First-principles data

HSE06 on r2SCAN geometries predicts that an O atom (bonded to 2 In and 1 Ga; 2.82 Å from the defect) at an O vacancy (charge +2; the missing O was bonded to 1 In, 1 Ga and 1 Zn; nearest metals In at 1.7 Å, Zn at 2.1 Å, Zn at 3.0 Å, Ga at 3.1 Å and Ga at 3.4 Å) in amorphous InGaZnO4 (remark: such values missed their lab check; a learned potential made the glass; includes a lasting rearrangement of the glass) has a quadrupole coupling C_Q of ¹⁷O of 2.70 MHz.